DFT results

La3Ni2Ge2 (Immm, orthorhombic) was studied in HISS, where its density of states N(E) averaged over approximately EF ± 0.2 eV equals 0.560 states/eV per atom.
Within optB86b-vdW, the (001) surface of MnAu2Sn6 (Immm) (21.4 Å film) is found to have a density of states N(E) averaged over approximately EF ± 0.2 eV of 0.521 states/eV per atom, a near-EF spin polarization of -25.90 % and a largest local spin magnetic moment μ_spin of 2.710 Bohr magnetons.
The (110) surface of RuPdGa2 (Fm-3m) (8.5 Å film) was studied in r2SCAN, where its density of states N(E) averaged over approximately EF ± 0.2 eV equals 0.473 states/eV per atom.
A (1 0 1)-oriented surface of Pt2Ag3 (I4/mmm, tetragonal) (11.0 Å film) was studied in r2SCAN+SOC, where its density of states N(E) averaged over approximately EF ± 0.2 eV equals 0.464 states/eV per atom.
A (0 0 1)-oriented surface of TiNb2Ge6 (C222, orthorhombic) (20.3 Å film) was studied in r2SCAN, where its density of states N(E) averaged over approximately EF ± 0.2 eV equals 0.556 states/eV per atom.
Within PBEsol, a (1 1 0)-oriented surface of Sc3Ir2Cu (P4/mmm, tetragonal) (8.9 Å film) is found to have a density of states N(E) averaged over approximately EF ± 0.2 eV of 0.651 states/eV per atom.
An isolated sheet of WReSe4 (Pmmn, orthorhombic) (3 layers) was studied in r2SCAN+D3(BJ), where its density of states N(E) averaged over approximately EF ± 0.2 eV equals 0.408 states/eV per atom.
A (1 0 0)-oriented surface of chromium monosilicide (CrSi) (P4/nmm, tetragonal) (10.5 Å film) was studied in r2SCAN+SOC (remark: doubtful), where its density of states N(E) averaged over approximately EF ± 0.2 eV equals 0.486 states/eV per atom, its largest local spin magnetic moment μ_spin equals 3.398 Bohr magnetons and its largest absolute orbital contribution to an atom's magnetic moment equals 0.016 Bohr magnetons.